| formula | case | method | remark | result |
|---|---|---|---|---|
| theta-aluminium oxide | fluorine at the oxygen position adjacent to fluorine at the oxygen position (FO–FO), charge +1, spin 1/2, on the O site with 3 Al at a mean 1.83 Å and the O site with 3 Al at a mean 1.79 Å, about C1 symmetry, nucleus: Al with 3 O at 1.75 to 1.80 Å and 1 F at 1.98 Å, 2.71 Å from the atom with the most spin | PBEsol on HSE06 geometries | this charge is never the stable one | aluminum-27 nuclear quadrupole coupling eQV_zz/h 17.0 MHz; spin density integrated over the atom's Voronoi cell 0.219 electrons |
| aluminium nitride (AlN) | technetium at the aluminum position (TcAl), charge -2, spin 2, about Cs symmetry, nucleus: Al with 4 N at 1.87 to 1.90 Å, 5.09 Å from the atom with the most spin, mean of 2 alike | DFT-HSE06 | the sign means little, as η is near 1 | aluminum-27 nuclear quadrupole coupling eQV_zz/h -2.12 MHz; η_Q 0.98 |